r2SCAN+rVV10 gives K₄CdP₂ (R-3m) an energy of formation of -0.46 eV per atom. r2SCAN gives brownmillerite-type Sr₂MnAlO₅ an energy of formation of -2.94 eV per atom.